rev-vdW-DF2//r2SCAN+rVV10 gives the reaction O-[C8H11O2Si]* + MoCl5 → O-MoCl4* + [C8H11O2Si]Cl at a full inhibitor layer of trimethoxy(phenyl)silane (bound by SiPh(OMe)3 + H* → SiC8H11O2* + CH4O; 1.8 per nm²) on a-Al₂O₃ with a surface OH coverage of 7.2 per nm² (in-plane cell area 1.11 nm²) (remark: not checked against measurements; a product has no bond to the surface, and might desorb; one patch of a glass that a learned potential made; the slab has a lower form) a reaction energy (from the separated reactants to the adsorbed products) of -0.94 eV.
transition-state theory on HSE06-D3(BJ)//r2SCAN+rVV10 gives the reaction O-H* + MoF6 → O-MoF5* + HF (with that O pulled off the surface) on OH-terminated monoclinic HfO₂(-111) (2.3 terminal and 2.3 bridging OH nm⁻²) (A = 1.31 nm², P = 10 Pa) (remark: r2SCAN+rVV10 missed its lab check on sticking probabilities; a lower path may exist; includes a rearrangement of the surface; the adsorbed and transition states count from slightly different forms of the surface; the adsorbed molecule has a nearly broken bond; with estimated vibrations) a log10 of the net rate per site in s⁻¹, ignoring competing reactions (150 °C) of 4.2, a log10 of the net rate per site in s⁻¹, ignoring competing reactions (250 °C) of 4.2, a log10 of the net rate per site in s⁻¹, ignoring competing reactions (350 °C) of 4.2 and a log10 of the net rate per site in s⁻¹, ignoring competing reactions (450 °C) of 4.1.
transition-state theory on optB88-vdW//r2SCAN+rVV10 predicts that the reaction F* + Hf(MeCp)2Me(OMe) → OMe* + Hf(MeCp)2MeF (Hf(MeCp)2Me(OMe) = methoxo(methyl)bis(methylcyclopentadienyl)hafnium) on amorphous SiO₂ surface with 4.1 F atoms per nm² (A = 1.45 nm², P = 10 Pa) (remark: r2SCAN+rVV10 missed its lab check on sticking probabilities; a higher saddle may lie on the way; an unconfirmed saddle; from a constrained structure, not a true saddle; one patch of a glass that a learned potential made; the slab has a lower form) has a log10 of the reverse rate constant in s⁻¹ (250 °C) of 3.4 and a log10 of the reaction probability per collision (250 °C) of -6.1.
optB88-vdW//r2SCAN+rVV10 predicts that TaCl5 adsorbed on a full inhibitor layer of aniline (bound by aniline → C6H6N* + ½ H2; 2.7 per nm²), less one molecule per cell, on bare W(110) surface (in-plane cell area 1.48 nm²) (remark: not checked against measurements) has a molecular adsorption energy (negative if bound) of -3.29 eV.
transition-state theory on r2SCAN+rVV10 predicts that the reaction [C2H4S2]H* + Hf(NMe2)4 → [C2H4S2]Hf(NMe2)3* + HNMe2 (Hf(NMe2)4 = tetrakis(dimethylamido)hafnium) at a full inhibitor layer of 1,2-ethanedithiol (bound by ethanedithiol + NH2* → C2H5S2* + NH3; 3.4 per nm²) on a-Si₃N₄ with 4.3 NH₂/nm² and 4.3 NH/nm² (A = 1.16 nm², P = 10 Pa) (remark: not checked against measurements; its edge-sharing tetrahedra may be unusually reactive; one patch of a glass that a learned potential made; the reference layer relaxed to a lower form; the slab has a lower form; the top may be a constrained point on the way into the layer; with estimated vibrations) has a Arrhenius activation energy of the reaction from the adsorbed state (250 °C) of 0.19 eV, a log10 of the prefactor of the reaction from the adsorbed state in s⁻¹ (250 °C) of 13.1, a log10 of the rate constant of the reaction from the adsorbed state in s⁻¹ (250 °C) of 11.3, a log10 of the reverse rate constant in s⁻¹ (250 °C) of 5.4 and a log10 of the reaction probability per collision (250 °C) of -1.1.
transition-state theory on HSE06-D3(BJ)//r2SCAN+rVV10 gives the reaction Ru(tmm)(CO)3 → Ru(tmm)(CO)2* + CO (Ru(tmm)(CO)3 = tricarbonyl(trimethylenemethane)ruthenium) at a full inhibitor layer of (dimethylamino)trimethylsilane (bound by SiMe3(NMe2) + H* → SiC3H9* + C2H7N; 2.8 per nm²), less one molecule per cell, on (0001)-oriented wurtzite ZnO with a hydroxyl-terminated surface carrying 5.6 bridged OH groups/nm² (A = 1.44 nm², P = 10 Pa) (remark: not checked against measurements; from a constrained structure, not a true saddle; the polar slab has an unscreened field; with estimated vibrations) a log10 of the rate constant of the reaction from the adsorbed state in s⁻¹ (250 °C) of -5.1.
transition-state theory on rev-vdW-DF2//r2SCAN+rVV10 gives the reaction GaMe3 → C3H8Ga* + H* (by C-H scission, on the surface's metal atoms; GaMe3 = trimethylgallium) at a full inhibitor layer of aniline (bound by aniline → C6H6N* + ½ H2; 4.5 per nm²) on TiN(100) (clean surface) (A = 1.78 nm², P = 10 Pa) (remark: not checked against measurements; from a constrained structure, not a true saddle; other bonds change too; with estimated vibrations) a log10 of the reverse rate constant in s⁻¹ (250 °C) of 12.4.
transition-state theory on optB88-vdW//r2SCAN+rVV10 gives the reaction Hf(NMe2)4 → Hf(NMe2)3* + NMe2* (Hf(NMe2)4 = tetrakis(dimethylamido)hafnium) at a full inhibitor layer of aniline (bound by aniline → C6H6N* + ½ H2; 3.7 per nm²) on bare Cu(110) surface (A = 1.08 nm², P = 10 Pa) (remark: not checked against measurements; an unconfirmed saddle; the product can fall back, so it assumes a further step that takes 1 s; with estimated vibrations) a log10 of the net rate per site in s⁻¹, ignoring competing reactions (150 °C) of -25.2, a log10 of the net rate per site in s⁻¹, ignoring competing reactions (250 °C) of -23.5 and a log10 of the net rate per site in s⁻¹, ignoring competing reactions (350 °C) of -22.7.
transition-state theory on rev-vdW-DF2//r2SCAN+rVV10 (no better than guessing on published processes) gives the initial uptake of trichloro(cyclopentadienyl)hafnium with no inhibitor on clean Co(0001) compared with amorphous SiO₂ with an OH density of 4.1 nm⁻² (gas-phase precursor at a pressure of 10 Pa) (remark: this method missed its lab check on sticking probabilities; first steps on ideal surfaces, not a film's selectivity; one patch of a glass that a learned potential made; the limits are for a further step that takes 1 s or no time; the slab has a lower form; this approach missed its lab check on selectivity; uptake on Co(0001) may be too high; uptake on SiO2 may be too low) a lower limit of log10 of the uptake rate on Co(0001) over that on SiO2 (350 °C) of 2.4 and a upper limit of log10 of the uptake rate on Co(0001) over that on SiO2 (350 °C) of 3.6.
HSE06-D3(BJ)//r2SCAN+rVV10 gives the reaction O-H* + Ru(C6H6)(chd) → O-Ru(C6H6)(chd·H)* (Ru(C6H6)(chd) = (benzene)(1,3-cyclohexadiene)ruthenium) on hydroxylated m-ZrO₂(-111) with 4.5 bridging OH/nm² (in-plane cell area 1.33 nm²) (remark: not checked against measurements) a reaction energy (from the separated reactants to the adsorbed products) of -0.12 eV.
transition-state theory on rev-vdW-DF2//r2SCAN+rVV10 gives the reaction BuSH → SBu* + H* (by S-H scission, on the surface's metal atoms; BuSH = butanethiol) on bare cubic TaN(100), distorted (1.54 nm² cell, gas at 10 Pa) (remark: this method missed its lab check on sticking probabilities; a structure isn't fully relaxed; its electronic state is in doubt; the ideal slab's distortion is peculiar to this cell) a log10 of the net rate per site in s⁻¹, ignoring competing reactions (150 °C) of 4.4, a log10 of the net rate per site in s⁻¹, ignoring competing reactions (250 °C) of 4.4, a log10 of the net rate per site in s⁻¹, ignoring competing reactions (350 °C) of 4.3 and a log10 of the net rate per site in s⁻¹, ignoring competing reactions (450 °C) of 4.3.
transition-state theory on r2SCAN+rVV10 gives tricarbonyl(trimethylenemethane)ruthenium adsorbed on a full inhibitor layer of 3-hexyne (bound by hexyne + H* → C6H11*; 2.8 per nm²) on Co native oxide surface model: wurtzite CoO(0001), 5.7 OH/nm², all bridging (A = 1.40 nm², P = 10 Pa) (remark: not checked against measurements; with estimated vibrations) a log10 of the equilibrium fractional coverage by the intact molecule, ignoring reactions (250 °C) of -10.6.
r2SCAN+rVV10 predicts that the reaction Ru(tmm)(CO)3 → C7H5O3Ru* + H* (by C-H scission; Ru(tmm)(CO)3 = tricarbonyl(trimethylenemethane)ruthenium) at a full inhibitor layer of 1-hexene (bound by BuCHCH2 → C6H11* + ½ H2; 4.4 per nm²) on bare Ru(0001) surface (in-plane cell area 1.57 nm²) (remark: an unconfirmed saddle; the inhibitors move aside, over an unknown barrier) has a Bader charge of the reacting Ru atom at the transition state of 0.15 e, a Bader charge of the reacting C atom at the transition state of -0.39 e and a Bader charge of the reacting H atom at the transition state of -0.01 e.
transition-state theory on r2SCAN+rVV10 predicts that the reaction Ge-H* + MoF6 → Ge-MoF5* + HF on H/Si₀.₅Ge₀.₅(100)-(2×1) (two H per dimer, one on each atom) (A = 1.22 nm², P = 10 Pa) (remark: this method missed its lab check on sticking probabilities; a higher saddle may lie on the way; an electron probably moves on adsorption; one random arrangement of the alloy; the path was followed in a higher electronic state; with estimated vibrations) has a log10 of the prefactor of the reaction from the adsorbed state in s⁻¹ (250 °C) of 11.0 and a log10 of the rate constant of the reaction from the adsorbed state in s⁻¹ (250 °C) of -2.5.
r2SCAN+rVV10 predicts that the reaction O-H* + MoCl5 → O-MoCl4* + HCl at a full inhibitor layer of (dimethylamino)trimethylsilane (bound by SiMe3(NMe2) + H* → SiC3H9* + C2H7N; 3.4 per nm²), less one molecule per cell, on Si(100)-(2×1) surface with one OH and one H per dimer and all OH groups aligned on one side of the row (in-plane cell area 1.18 nm²) (remark: not checked against measurements; its electronic state is in doubt) has a transition-state energy (relative to the separated reactants) of 0.27 eV and a shift of the transition-state energy by the inhibitor (inhibited less uninhibited surface, each at its best site) of 1.16 eV.
transition-state theory on rev-vdW-DF2//r2SCAN+rVV10 predicts that the reaction RuCp2 → Ru(C5H5)* + C5H5* (RuCp2 = bis(cyclopentadienyl)ruthenium) on bare NiSi(010) surface, indexed in Pnma with b as the shortest axis (A = 1.13 nm², P = 10 Pa) (remark: this method missed its lab check on sticking probabilities; a higher saddle may lie on the way; a structure isn't fully relaxed; crowded by its periodic images; the adsorbed molecule has a nearly broken bond; the path was followed in a higher electronic state; the slab has a lower form) has a log10 of the net rate per site in s⁻¹, ignoring competing reactions (150 °C) of -3.6, a log10 of the net rate per site in s⁻¹, ignoring competing reactions (250 °C) of -0.6, a log10 of the net rate per site in s⁻¹, ignoring competing reactions (350 °C) of 1.5 and a log10 of the net rate per site in s⁻¹, ignoring competing reactions (450 °C) of 2.6.